First-principles data

SrNbNO2 (space group Ima2, No. 46) was studied in PET-OMAD-S (machine-learned potential), where its volume equals 13.2 Å³/atom. Within optB88-vdW, CN (space group Pnnm, No. 58) (-1% uniaxial deformation along [010]) is found to have a volume of 6.2 Å³/atom. SrMgAg5 (space group I-4m2, No. 119) (+1.5% uniaxial deformation along [001]) was studied in DFT-PBEsol, where its volume equals 20.1 Å³/atom. ordered In0.25Ga0.75As0.25Sb0.75 (space group Cm, No. 8) (pressurized to 3 GPa) was studied in hybrid DFT (HSE06), where its volume equals 22.2 Å³/atom. Within MACE-MPA-0 (machine-learned potential), K2AgIrH6 (space group P-3m1, No. 164) is found to have a volume of 15.6 Å³/atom. Within DFT (r2SCAN), AuAg (space group P-6m2, No. 187) is found to have a volume of 17.5 Å³/atom. Within r2SCAN+D3(BJ), LaYGaSi (space group F-43m, No. 216) is found to have a volume of 23.8 Å³/atom. Within GFN1-xTB (tight binding), Si4GeSn3 (space group Pmm2) (-0.8% biaxial strain in the (010) plane) is found to have a volume of 25.4 Å³/atom. Within hybrid DFT (HSE06), V2MoRuN2 (space group C2, No. 5) is found to have a volume of 10.8 Å³/atom. LaAgNiZn (space group R3m) was studied in WC, where its volume equals 19.7 Å³/atom. Within hybrid DFT (HSE06), CrIr5 (space group Cmmm, No. 65) is found to have a volume of 13.9 Å³/atom. PtPd (space group P-6m2, No. 187) was studied in rev-vdW-DF2, where its volume equals 15.3 Å³/atom. Within DFT (r2SCAN), KBr2 (space group C2/m) is found to have a volume of 39.2 Å³/atom. LuNi4Ga (space group F-43m, No. 216) was studied in DFT-PBEsol, where its volume equals 12.9 Å³/atom. VMnIrNi (space group Pmmm, No. 47) (-1% uniaxial deformation along [100]) was studied in DFT-PBEsol (remark: doubtful), where its volume equals 12.0 Å³/atom. Within DFT (LDA), In2NP (space group P3m1, No. 156) is found to have a volume of 19.7 Å³/atom.